Calculated properties

According to r2SCAN+rVV10, Dy3Hg4Cd (R-3m) (remark: 4f moments left out) has a total magnetic moment per atom of 0.00 μ_B/atom.

According to r²SCAN, LuCuGa2 (Cmcm) has a total magnetic moment per atom of 0.00 μ_B/atom.

According to r2SCAN+U, Li2FeScSi4O12 (C2) has a total magnetic moment per atom of 0.00 μ_B/atom.

According to r²SCAN, Ni13In9 (C2/m) has a total magnetic moment per atom of 0.00 μ_B/atom.